harmonic transition-state theory on optB88-vdW//rev-vdW-DF2 run on the reaction cyclo[CH(SiCl2)CHCHCHCH]* → (Cp)* + SiCl2* on Si/Ti-terminated Ti5Si3(0001) (remark: the same calculation in rev-vdW-DF2 missed its lab check on barriers; the program warned about an electronic state; the saddle has no imaginary mode on a rigid slab; the barrier may be too low, as DFT didn't follow the whole path) finished: decadic logarithm of the forward rate coefficient in s⁻¹ at 200 °C = 11.4, decadic logarithm of the forward rate coefficient in s⁻¹ at 300 °C = 11.7, decadic logarithm of the forward rate coefficient in s⁻¹ at 400 °C = 11.9, log10 of the reverse rate constant in s⁻¹ at 300 °C, per site at unit coverages = 0.6
harmonic transition-state theory on optB88-vdW//rev-vdW-DF2 run on surface dissociation of Al(C₂H₅)₂(dmap)* into Al(C₂H₅)₂* and dmap* on Al-terminated Ni₂Al₃(101̄1), dmap: 1-dimethylamino-2-propoxide (remark: the same calculation in rev-vdW-DF2 missed its lab check on barriers) finished: decadic logarithm of the forward rate coefficient in s⁻¹ at 200 °C = 8.0, decadic logarithm of the forward rate coefficient in s⁻¹ at 300 °C = 9.0, decadic logarithm of the forward rate coefficient in s⁻¹ at 400 °C = 9.7, log10 of the reverse rate constant in s⁻¹ at 300 °C, per site at unit coverages = 8.0, reactive sticking coefficient at 300 °C (log10) = 0.0
harmonic transition-state theory on optB88-vdW//rev-vdW-DF2 run on reaction cyclo[C(CH)CHCHCHCH]* → CHCHCHCHCCH* on Hf/N-terminated HfN(100) (remark: the same calculation in rev-vdW-DF2 missed its lab check on barriers) finished: decadic logarithm of the forward rate coefficient in s⁻¹ at 200 °C = -0.7, decadic logarithm of the forward rate coefficient in s⁻¹ at 300 °C = 1.8, decadic logarithm of the forward rate coefficient in s⁻¹ at 400 °C = 3.6, log10 of the reverse rate coefficient in s⁻¹ at 300 °C = 6.3
harmonic transition-state theory on RPBE//rev-vdW-DF2 run on reaction CN* → C* + N* on Al/Cu-terminated η2-CuAl(001) (axes b < c < a) finished: decadic logarithm of the forward rate coefficient in s⁻¹ at 200 °C = -19.1, decadic logarithm of the forward rate coefficient in s⁻¹ at 300 °C = -13.7, decadic logarithm of the forward rate coefficient in s⁻¹ at 400 °C = -9.8, log10 of the reverse rate constant in s⁻¹ at 300 °C, per site at unit coverages = -3.7
harmonic transition-state theory on r2SCAN+rVV10//rev-vdW-DF2 run on the reaction CH2CHCH(CH2)O* + O* → CH2CCH(CH2)O* + OH* on Ir(100) (remark: the same calculation in rev-vdW-DF2 missed its lab check on barriers) finished: log10 of the forward rate constant in s⁻¹ at 200 °C, per site at unit coverages = 1.6, log10 of the forward rate constant in s⁻¹ at 300 °C, per site at unit coverages = 3.6, log10 of the forward rate constant in s⁻¹ at 400 °C, per site at unit coverages = 5.0, log10 of the reverse rate constant in s⁻¹ at 300 °C, per site at unit coverages = 1.9
harmonic transition-state theory on rev-vdW-DF2 run on the reaction Ru(cymene)(chd)* → Ru(cyclo[CH2CHCHCHCHCH])(cymene)* + H* on Ru(0001) precovered with 5.7 CO per nm², 1.59 nm² cell, chd: 1,3-cyclohexadiene, cymene: p-cymene (remark: this method missed its lab check on clean surfaces' barriers; may be too fast, as any rise to the separated fragments isn't counted) finished: decadic logarithm of the forward rate coefficient in s⁻¹ at 200 °C = 7.8, decadic logarithm of the forward rate coefficient in s⁻¹ at 300 °C = 8.8, decadic logarithm of the forward rate coefficient in s⁻¹ at 400 °C = 9.5
harmonic transition-state theory on rev-vdW-DF2 run on the reaction Cu(Me-amd)* → Cu* + Me-amd* on Al-terminated θ-CuAl2(001) precovered with 21.9 Cu per nm², 1.46 nm² cell, Me-amd: N,N'-dimethylacetamidinate (remark: this method missed its lab check on clean surfaces' barriers; the surface itself rearranges; the layer rearranges into a lower form than its reference; an adsorbed state may be short-lived; the layer has a lower arrangement that the search missed; the barrier may be too high, as the path starts above the reactants' lowest state; counts from the reactant's rearranged layer; the top may be too high, as its layer is in a higher form than the reactant's; the layer is metastable; may be too fast, as any rise to the separated fragments isn't counted) finished: decadic logarithm of the forward rate coefficient in s⁻¹ at 200 °C = 5.0, decadic logarithm of the forward rate coefficient in s⁻¹ at 300 °C = 6.4, decadic logarithm of the forward rate coefficient in s⁻¹ at 400 °C = 7.4
harmonic transition-state theory on optB88-vdW//rev-vdW-DF2 run on reaction ZrCpCl3* → ZrCpCl2* + Cl* on Si-terminated ZrSi2(021) (axes c < a < b) (remark: the same calculation in rev-vdW-DF2 missed its lab check on barriers; the barrier may be too low, as DFT didn't follow the whole path) finished: decadic logarithm of the forward rate coefficient in s⁻¹ at 200 °C = 11.1, decadic logarithm of the forward rate coefficient in s⁻¹ at 300 °C = 11.3, decadic logarithm of the forward rate coefficient in s⁻¹ at 400 °C = 11.5, log10 of the reverse rate constant in s⁻¹ at 300 °C, per site at unit coverages = 3.7, reactive sticking coefficient at 300 °C (log10) = 0.0
harmonic transition-state theory on r2SCAN+rVV10//rev-vdW-DF2 run on reaction cyclo[CH(SiI₂)CHCHCHCH]* → cyclo[CH(SiI)CHCHCHCH]* + I* on Si/Ti-terminated C54-TiSi₂(131) (axes a < b < c) (remark: the same calculation in rev-vdW-DF2 missed its lab check on barriers) finished: decadic logarithm of the forward rate coefficient in s⁻¹ at 200 °C = 9.9, decadic logarithm of the forward rate coefficient in s⁻¹ at 300 °C = 10.3, decadic logarithm of the forward rate coefficient in s⁻¹ at 400 °C = 10.6, log10 of the reverse rate constant in s⁻¹ at 300 °C, per site at unit coverages = 4.4
harmonic transition-state theory on r2SCAN+rVV10//rev-vdW-DF2 run on the reaction MoI4* → MoI3* + I* on Si-terminated tetragonal MoSi2(112) precovered with 19.4 Mo per nm², 1.24 nm² cell (remark: the same calculation in rev-vdW-DF2 missed its lab check on clean surfaces' barriers; the surface itself rearranges; the layer rearranges into a lower form than its reference; an adsorbed state may be short-lived; it may split as it lands; the barrier may be too high, as the path starts above the reactants' lowest state; only an estimate, as no saddle converged; may be too fast, as any rise to the separated fragments isn't counted; further bonds break past the saddle) finished: decadic logarithm of the forward rate coefficient in s⁻¹ at 200 °C = 8.4, decadic logarithm of the forward rate coefficient in s⁻¹ at 300 °C = 9.2, decadic logarithm of the forward rate coefficient in s⁻¹ at 400 °C = 9.7
harmonic transition-state theory on r2SCAN+rVV10//rev-vdW-DF2 run on the reaction MoO2Br2* → MoOBr2* + O* on Mo(321) precovered with 6.3 Br per nm², 1.11 nm² cell (remark: the same calculation in rev-vdW-DF2 missed its lab check on clean surfaces' barriers; the layer rearranges into a higher form than its reference, and a lower one may exist; may be too fast, as any rise to the separated fragments isn't counted) finished: decadic logarithm of the forward rate coefficient in s⁻¹ at 200 °C = 6.2, decadic logarithm of the forward rate coefficient in s⁻¹ at 300 °C = 7.2, decadic logarithm of the forward rate coefficient in s⁻¹ at 400 °C = 8.0, decadic logarithm of the reactive sticking coefficient at 300 °C in the absence of blocking by the layer = 0.0
harmonic transition-state theory on optB88-vdW//rev-vdW-DF2 run on the reaction Ru(C6H6)* → Ru* + C6H6* on Al/Ru-terminated RuAl(110) (remark: the same calculation in rev-vdW-DF2 missed its lab check on barriers) finished: decadic logarithm of the forward rate coefficient in s⁻¹ at 200 °C = 0.4, decadic logarithm of the forward rate coefficient in s⁻¹ at 300 °C = 2.4, decadic logarithm of the forward rate coefficient in s⁻¹ at 400 °C = 3.8, log10 of the reverse rate constant in s⁻¹ at 300 °C, per site at unit coverages = 8.9